First-principles data

At the HSE06 level, ordered Mg0.25Zn0.5Cd0.25S0.25Se0.25Te0.5 (space group P1) shows a mean distance from Mg to its 4 nearest neighbours of 2.638 Å.

At the HSE06 level, MgBeCd4Zn2Te8 (space group Cm) shows a mean distance from Mg to its 4 nearest neighbours of 2.812 Å and a mean distance from Be to its 4 nearest neighbours of 2.540 Å.

At the r²SCAN level, ordered SrMg0.5Cd1.5SbBi (space group Cm) shows a mean distance from Mg to its 4 nearest neighbours of 2.920 Å and a mean distance from Cd to its 4 nearest neighbours of 2.951 Å.

At the r²SCAN level, MgBeGe2P3Sb (space group P1) shows a mean distance from Mg to its 4 nearest neighbours of 2.547 Å.

According to r²SCAN, ordered SrMg1.5Cd0.5SbBi (space group Cm) has a mean distance from Mg to its 4 nearest neighbours of 2.915 Å and a mean distance from Cd to its 4 nearest neighbours of 2.942 Å.

At the HSE06 level, Mg2Hg2Zn3S7 (space group Cm) shows a mean distance from Mg to its 4 nearest neighbours of 2.440 Å.

At the HSE06 level, MgZn2Cd2HgTe6 (space group Cm) shows a mean distance from Mg to its 4 nearest neighbours of 2.787 Å and a mean distance from Zn to its 4 nearest neighbours of 2.699 Å.

According to r²SCAN, Hg2Mg3Se3Te2 (space group Cm) has a mean distance from Mg to its 4 nearest neighbours of 2.671 Å.

At the r²SCAN level, Mg2Cd4SSe5 (space group P1) shows a mean distance from Mg to its 4 nearest neighbours of 2.552 Å.